Ag dissolved interstitially in amorphous silicon nitride SiN:H with 20% H, charge: 0, configurational average over supercells by HSE06 on r2SCAN geometries (remark: not checked against measurements; the glass is a bond-switching model; charge or spin leaves the guest in some cells; the glass settles at the lowest site, which raises the barrier) -> migration barrier over 10 Å from the lowest-energy site 1.79 eV
cubic BN (F-43m) with Zn on 6.25% of the B sites (5.3×10²¹ cm⁻³), periodic array of neutral dopants, at the undoped r2SCAN lattice, no spin-orbit coupling by LAK on r2SCAN geometries (remark: not checked against measurements; its carriers are neither clearly free nor bound) -> doping-induced conduction band edge shift (aligned at the host cores) 0.207 eV, spectral weight P_Km(k) of the conduction band edge state 93 %, percentage contribution of zinc to the conduction band minimum (CBM) 9.2 %
diamond (carbon), selenium at a substitutional site, charge state +1, 1 unpaired electron, free-carrier scattering neglected, defect concentration 1 × 10²⁰ cm⁻³, T = 300 K, RTA by PBEsol (partly with r2SCAN force constants) + T-matrix and Boltzmann transport (remark: the same calculation in r2SCAN missed its lab check on dopants that give free carriers; leaves out scattering by the defect's spin or reorientation; from a small supercell, whose images affect the defect strongly) -> phonon frequency at 50% cumulative lattice thermal conductivity 14 THz, phonon mean free path at 50% cumulative thermal conductivity 65 nm
Ta on W's site in amorphous Ni55W45, mean over sites by PBEsol on r2SCAN geometries (remark: the same calculation in r2SCAN missed its lab check; a learned potential made the glass; only 1 site gave a value; sites were chosen for an easy hop of the host's atom) -> E_a(vacancy hop) − E_a(W self-hop), from barrier difference minus vacancy binding -0.37 eV
α-aluminum oxide (R-3c), tantalum dopant on an aluminum site, charge 0, spin 1, about C3 symmetry, nucleus: Ta with 6 O at 2.04 to 2.12 Å, part of the defect and with the most spin by HSE06 (remark: transition-metal guests' couplings missed their lab check; much of the isotropic part may be the PAW potential's error; the PAW potential made test molecules' isotropic parts too large; the orbital term is left out, and may be large; the isotropic part lacks core polarization; in a test radical the isotropic part was over 25% off the all-electron value) -> A(¹⁸¹Ta) principal component (smallest in magnitude) -453 MHz, ¹⁸¹Ta principal hyperfine constant of second-largest magnitude -453 MHz, ¹⁸¹Ta hyperfine tensor principal value of largest magnitude -548 MHz
a free-standing (100) film of 6 cation layers cut from polar orthorhombic (Pca21) ZrO2, polar axis c, 1×2 cell, bare, doped with 2 In for Zr and 1 O vacancy per 51 Å² cell, dopants in the outermost cation layer by PBEsol on r2SCAN+rVV10 geometries (remark: not checked against measurements; the doped film is only metastable) -> dopant solution energy per In atom, bixbyite In2O3 consumed and monoclinic ZrO2 released 0.192 eV per In, vacuum-level offset of the doped film minus that of the undoped film (dopant-side face relative to the opposite face) -0.01 eV
Y monomer on Au(100) by transition-state theory on r2SCAN+rVV10 (remark: this method missed its lab check on barriers; the adatom is metastable, as it's lower once it enters or rearranges the surface; the prefactor is assumed, and may be tenfold off) -> site-exchange rate per path with a top-layer atom, 25 °C 8.6e+10 s⁻¹
Ni(111) (clean surface), surface Ni atom (bonded to H and 9 Ni; level with the adsorbate-free surface's top heavy atom; one of 4 alike) beside the adsorbed product of the step H2 → H* + H* (H2 dissociates at a bond to H), adsorbed at an areal density of 1.20/nm² by RPBE ΔSCF on r2SCAN+rVV10 geometries (remark: its calibration, in a metal, may not carry over; the product may have lower forms; about the mean of a spin-split line) -> Ni 2p3/2 BE (vs. E_F, one-point calibration to experiment) 851.87 eV
Si-terminated IrSi(011) with subsurface interstitial S, b<a<c axes, S at 1.3 atoms per nm², lowest-energy site in the 0–2.15 Å depth range by rev-vdW-DF2 (remark: metastable, as a structure with a displaced host atom lies over 1 eV lower) -> vertical position of S above the clean surface's outermost atoms -2.31 Å, d_min(S–Si) 2.09 Å, d_min(S–Ir) 2.22 Å, S Bader charge -0.66 e
W substituting for Al at the (211) twin boundary in θ-CuAl2, one solute atom per 0.74 nm² by PBEsol (remark: not checked against measurements) -> Δ(2γ_int) per solute atom in the Rice-Wang model, solute in the as-cleaved position (negative = embrittling) 1.64 eV
a-Ga2O3, O atom (neighbours Ga at 1.78 Å (which has 4 O), Ga at 1.86 Å (4 O), Ga at 2.10 Å (5 O); 2.37 Å from the defect) at an O vacancy holding one H (charge +1; as H on metal; the missing O was bonded to 3 Ga; nearest metals Ga at 1.9 Å, Ga at 2.2 Å, Ga at 2.2 Å, Ga at 3.2 Å and Ga at 3.4 Å) by HSE06 on r2SCAN geometries (remark: such values missed their lab check; a learned potential made the glass) -> C_Q(¹⁷O) 5.75 MHz, EFG asymmetry parameter η 0.64
clean m-HfO2(001), C atom (bonded to H, O and 2 C) of intact adsorbed iPrOH, adsorbed at an areal density of 0.95/nm² by r2SCAN ΔSCF on r2SCAN+rVV10 geometries (remark: its lab check passed, but had no case like this; the surface is metastable, as it has a lower form; at best metastable, as a reacted form is lower; a bond of the surface opens) -> C 1s binding energy (referenced to the vacuum level of the adsorbate-free surface, calibrated to one measured line) 292.69 eV